Computed values

At the DFT (r2SCAN) level, α′-NaV₂O₅ shows a maximum magnetic moment on an individual atom of 0.36 Bohr magnetons, a magnetization of 0.00 T and an energy of the lowest non-ferromagnetic order relative to the ferromagnetic state of -12 meV per magnetic atom.
According to the RPA on formation and cohesion (on r2SCAN's orbitals), As₂Se₅ (Fdd2) has an E_coh (RPA) of 2.56 eV per atom and a RPA formation energy of -0.06 eV per atom.
At the DFT (r2SCAN) level, the (21̄1) facet of Ti-Ta-W compound Ti₂Ta₃W (P1̄) shows an E_surf of 2.5 J/m^2.
At the the RPA on the bulk modulus (on r2SCAN's orbitals) level, LaAsSe₃ (Pna2₁) shows a B_RPA of 48.3 GPa.